DFT results

When Ag2In2Si (space group Cm) is calculated with DFT (LDA) (remark: doubtful: it includes the strain energy of another functional's geometry), the formation energy is 0.18 eV per atom.